1. amorphous SiO2 with 4.1 OH per nm², reaction O-H* + Ru(chd)(CO)3 → O-Ru(CO)3(chd·H)* (Ru(chd)(CO)3 = tricarbonyl(1,3-cyclohexadiene)ruthenium) at a full inhibitor layer of trimethoxy(propyl)silane (bound by Si(nPr)(OMe)3 + H* → SiC5H13O2* + CH4O; 2.8 per nm²), less one molecule per cell,, 1.45 nm² cell, gas at 10 Pa: transition-state theory on HSE06-D3(BJ)//r²SCAN+rVV10 (remark: not checked against measurements; one patch of a glass that a learned potential made; the product can fall back, so it assumes a further step that takes 1 s; the slab has a lower form; with estimated vibrations) log10 of the net rate per site in s⁻¹, ignoring competing reactions (150 °C) -26.7, log10 of the net rate per site in s⁻¹, ignoring competing reactions (250 °C) -24.5, log10 of the net rate per site in s⁻¹, ignoring competing reactions (350 °C) -23.1
2. initially clean GaAs(110) after adsorption of 11.8 Cl atoms per nm², periodic surface cell, 1.35 nm² in area: r²SCAN+rVV10 (remark: a rebuilt layer, which a real surface needn't reach; from a provisional projection) mean ICOHP of the intact back bonds to As before the modification (surface Ga bonded to 1 Cl of the added atoms) -4.89 eV, mean ICOHP of the intact back bonds to As after the modification (surface Ga bonded to 1 Cl of the added atoms) -5.09 eV
3. IrF6(s), orthorhombic molecular crystal, Pnma (No. 62), Z = 4: rev-vdW-DF2 (remark: this method missed its lab check on differences between like compounds; this functional's sublimation energies depend on the pseudopotentials) static sublimation energy (no vibrations) 38.4 kJ/mol, sublimation enthalpy at 298 K 33.3 kJ/mol, energy to separate the crystal into unrelaxed molecules 38.4 kJ/mol, energy change of a free molecule on relaxing from its shape in the crystal 0.0 kJ/mol
4. phosphosilicate glass (PSG) with P:Si = 1:8 (Si32P4O74 model), reaction P=O + H2O → P(OH)-OH of one molecule with one P=O bond, one site chosen for a low-lying TS, bond length 1.45 Å, attacked P neighbors: 4 O, double-bond O neighbors: 1 P: transition-state theory on r²SCAN+rVV10 (remark: not checked against measurements; the glass is a bond-switching model; no tunnelling or back reaction) log10 of the prefactor in s⁻¹ (including the zero-point term, 900 °C) 12.9
5. initially clean Mo(100) after adsorption of 2.5 Cl atoms per nm², reaction 1/2 Cl2(g) → Cl(surface), periodic surface cell, 0.79 nm² in area: rev-vdW-DF2//r²SCAN+rVV10 (remark: r2SCAN+rVV10 missed its lab check; r2SCAN+rVV10's magnetism here may be an artefact) mean reaction energy (from zero up to this coverage) -3.19 eV, mean reaction energy (from 1.3 per nm² up to this coverage) -3.22 eV
6. a free-standing (001) film of 8 cation layers cut from polar orthorhombic (Pca21) ZrO2, polar axis c, with 2 H2O taken up on each face and 1 × (H⁺ taken off on the positive face and H⁺ added on the negative face) per 27 Å² cell: r²SCAN+rVV10 (remark: not checked against measurements) mean bond length in cation layer 7 (counted from the polarization's positive face) 2.148 Å, mean bond length in cation layer 8 (counted from the polarization's positive face) 2.146 Å
7. Ni_Ru in the outermost atomic layer of Ru(10-10): r²SCAN+rVV10 on rescaled rev-vdW-DF2 geometries (remark: the same calculation in rev-vdW-DF2 missed its lab check on pure metals) substitution energy (Ni taken from ferromagnetic solid Ni, Ru returned to solid Ru) -0.28 eV, segregation energy (from the like site 4.6 Å deep, negative if this site is favored) -0.67 eV
8. reaction chd* → cyclo[CH2CHCHCHCHCH]* + H* on Si-terminated hexagonal MoSi2(10-11), chd: 1,3-cyclohexadiene: harmonic transition-state theory on optB88-vdW//rev-vdW-DF2 (remark: the same calculation in rev-vdW-DF2 missed its lab check on barriers) log10 of the forward rate constant in s⁻¹ (200 °C) 1.6, log10 of the forward rate constant in s⁻¹ (300 °C) 3.6, log10 of the forward rate constant in s⁻¹ (400 °C) 5.0, log10 of the backward rate constant in s⁻¹ (300 °C, per site at unit coverages) 6.1, log10 of the reaction probability per collision from the gas (300 °C) -1.9
9. the gas-phase dissociative ionization e⁻ + AlH3(thf) → AlH2(thf) + H⁺ + 2 e⁻, thf: tetrahydrofuran: B2GP-PLYP-D3(BJ)//ωB97X-D3(BJ) (remark: not checked against measurements) thermochemical threshold energy at 0 K 17.21 eV
10. Sc on the Al sublattice at the Σ5 (310)[001] symmetric tilt GB of Cu3Au-type Al3Sc, antisite atoms at a planar density of 1 per 1.06 nm²: r²SCAN (remark: not checked against measurements) segregation energy from a substitutional site in bulk Al3Sc (negative if bound) (most stable site) -1.28 eV
11. rutile cell of 8 TiO2 formula units with 1 Ti replaced with Ba and 1 O atom removed, stress-free Cm structure, most stable atomic arrangement found, ideal rutile cell setting (a ≤ b): PBEsol (remark: the same calculation in r2SCAN+rVV10 missed its lab check; the rutile cell is partly reconstructed; undoped rutile TiO2 comes out much too soft) soft-mode frequency along a 232 cm-1, soft-mode frequency along b 232 cm-1, soft-mode frequency along c 206 cm-1, soft-mode share of the ionic permittivity along a 0.17, soft-mode share of the ionic permittivity along b 0.17, soft-mode share of the ionic permittivity along c 0.21
12. formation of iPr-amd* and SiH* from SiHN(C(CH3)(NCH(CH3)2))(CH(CH3)2)* on the (0001) surface of cobalt, iPr-amd: N,N'-diisopropylacetamidinate: rev-vdW-DF2 (remark: not checked against measurements) reaction energy (each species adsorbed separately) -0.09 eV